Simulation summary

When the Ir_Ta defect in TaC (Fm3̄m) is calculated with RPBE on r2SCAN geometries (remark: not checked against measurements), the solution energy of Ir relative to bulk Ir and bulk Ta is 4.24 eV.

We ran optB86b-vdW on r2SCAN geometries on the Zr_Nb defect in Nb₄N₃ (I4/mmm) (lowest-energy inequivalent site, rich limits bounded by the elemental phases or spontaneous vacancy formation, competing compounds not considered) (remark: not checked against measurements) and found that its Zr impurity formation energy in the Nb-rich limit, referenced to bulk Zr is -1.11 eV and its Zr impurity formation energy in the N-rich limit, referenced to bulk Zr is -3.12 eV.

When the Sc_Ir defect in IrO₂ (P4₂/mnm) (rich limits from the elemental reference phases or the onset of spontaneous vacancy formation, neglecting secondary compound phases) is calculated with RPBE on r2SCAN geometries (remark: not checked against measurements), the Sc impurity formation energy in the Ir-rich limit, referenced to bulk Sc is -6.65 eV and the Sc impurity formation energy in the O-rich limit, referenced to bulk Sc is -8.47 eV.

When one He atom in non-crystalline La₂Si₂O₇ (energetically preferred site in one glass model, centered 2.72 Å from the nearest atom of the unperturbed network, closest approach He–O at 2.74 Å) is calculated with PBE0-D3(BJ) on r2SCAN+rVV10 geometries (remark: not checked against measurements; a learned potential made the glass), the energy of solution from the gas phase (negative if energetically favourable) is -0.02 eV.

When Mn on N's site in Ti2AlN (P63/mmc) is calculated with PBEsol on r2SCAN geometries (remark: not checked against measurements), the heat of solution of manganese (references: bulk Mn, N₂) is 7.99 eV.

We ran optB86b-vdW on r2SCAN geometries on interstitial Mg in TiB2 (P6/mmm) (remark: not checked against measurements; may not be converged with the cell's size; it pushes an atom of B off its site) and found that its E_sol(Mg) vs. bulk Mg is 11.54 eV.

We ran PBEsol on r2SCAN geometries on the Y_W defect in W (Im3̄m) (remark: not checked against measurements) and found that its E_sol(Y) vs. bulk Y is 1.89 eV.

When interstitial Ni in amorphous LaAlO₃ (charge q = +3, E_F − E_VBM = E_g/2, mean of the per-cell minimum-energy sites) is calculated with HSE06 on r2SCAN geometries (remark: not checked against measurements; a learned potential made the glass), the solution energy relative to a free nickel atom is -1.17 eV.

When the Os_Hf defect in HfB₂ (P6/mmm) (rich limits from the elemental reference phases or the onset of spontaneous vacancy formation, neglecting secondary compound phases) is calculated with optB86b-vdW on r2SCAN geometries (remark: not checked against measurements; may not be converged with the cell's size), the Os impurity formation energy in the Hf-rich limit, referenced to bulk Os is 5.25 eV and the Os impurity formation energy in the B-rich limit, referenced to bulk Os is 2.13 eV.

When silicon-site vanadium in TaSi₂ (P6₂22) is calculated with optB86b-vdW on r2SCAN geometries (remark: not checked against measurements), the solution energy of V relative to bulk V and bulk Si is 1.31 eV.

When interstitial Fe in WN (Pm-3m) is calculated with r2SCAN (remark: not checked against measurements), the E_sol(Fe) vs. bulk Fe is 0.61 eV.

When interstitial Pt in amorphous W₃₉Si₂₃N₃₈ (initial guess: largest voids, structure relaxed, mean across sites) is calculated with PBEsol on r2SCAN geometries (remark: not checked against measurements; a learned potential made the glass), the solution energy with bulk platinum as the reference state is -0.06 eV.